Computed values

compound	space group	functional	formation enthalpy [eV/atom]
V2TlCl5	P21/m, no. 11	r2SCAN+rVV10	-1.60
VZnF4	Cmmm, no. 65	r2SCAN+U	-2.80
VBC	Cmcm, no. 63	r2SCAN	-0.15
Li2CoSi3	R-3m	r2SCAN	-0.20
AlCo2Na3O6	P-3m1, no. 164	r2SCAN	-1.99
elpasolite Cs2KInF6	Fm-3m	PBE0	-2.88
AlNi2Mn3	Cmmm, no. 65	r2SCAN	-0.27
ZnNaP	P4/nmm, no. 129	HSE06	-0.49